How well do first-principles methods describe HoNi9In2 (P4/mbm)?

Lattice constant a. Experiment gives 8.197 Å (YNi9In2 type). Calculations give 8.213 Å with DFT-PBE.

Lattice constant c. Experiment gives 4.81 Å (YNi9In2 type). Calculations give 4.825 Å with DFT-PBE.